{"compound": "NbW", "space_group": "Cmmm", "method": "r2SCAN meta-GGA", "theoretical density [g/cc]": 13.73, "energy relative to competing phases [meV/atom]": 18, "atomisation energy per atom [eV atom⁻¹]": 7.23, "electronic DOS g(EF) [per eV per atom]": 0.61}